Calculated properties

| Crystal | Functional | Remark | Calculated slab band-gap energy [eV] |
|---|---|---|---|
| amorphous SiO$_2$/largely crystalline HfO$_2$ with a mixed oxide layer of 75% B and 25% Ti | r2SCAN with HSE06's opening | a learned potential made the glass | 4.435 |
| amorphous SiO$_2$/largely crystalline HfO$_2$ with a mixed oxide layer of 75% Ba and 25% Sr | r2SCAN with HSE06's opening | a learned potential made the glass | 4.607 |
| amorphous SiO$_2$/largely crystalline HfO$_2$ with a mixed oxide layer of 75% Ga and 25% C | r2SCAN with HSE06's opening | a learned potential made the glass | 4.920 |
| amorphous SiO2/largely crystalline HfO2 with an oxide layer of 75% Sc and 25% P | r2SCAN with HSE06's opening | a learned potential made the glass | 5.000 |